First-principles data

With HSE, we obtain for Co in an interstitial position (Coᵢ) in 2H-MoSe₂ a distance from the Co atom to its nearest neighbour, Se (charge +1) of 2.28 Å, a distance from the Co atom to its nearest neighbour, Se (charge 0) of 2.27 Å and a distance from the Co atom to its nearest neighbour, Se (charge -1) of 2.30 Å.